Computed values

With r2SCAN+rVV10, we obtain for La6BiS4 (#63) (non-spin-polarized) a formation energy of -2.0 eV per atom.

Calculations on the Sr3AlGe2 (101) surface (#62) with DFT (r2SCAN) yield a work function of 2.3 eV.

Calculations on potassium metavanadate (#57) with DFT (r2SCAN) yield an electron self-trapping energy of 0.69 eV, a depth of the self-trapped electron's level of 1.68 eV and a depth of the level of an electron self-trapped on V of 1.68 eV.

Calculations on interstitial Ne in Ni7PdSi8 (P-1) with DFT (r2SCAN) yield a volume that one added Ne atom takes up of 19.2 Å³ and a change of the cell's net moment with one Ne atom added of 0.00 μB.

With DFT (r2SCAN), we obtain for Sr4V4O11 (Pm) a volume of 12 Å³ per atom.

With r2SCAN+U, we obtain for Sr16Mn7GeMo8O48 (#2) a net magnetic moment of 0.1 μB per atom.

Calculations on PbMo2O5(SeO3)2 (#2) with r2SCAN+rVV10 yield a depth of the self-trapped hole's level of 1.06 eV and a hole self-trapping energy of 0.388 eV.

Calculations on ZnHfN2 (#156) with the study of doping limits (r2SCAN, against HSE06's band edges) yield a n-type doping limit below the conduction-band bottom of 1.10 eV and a p-type doping limit above the valence-band top of 1.19 eV.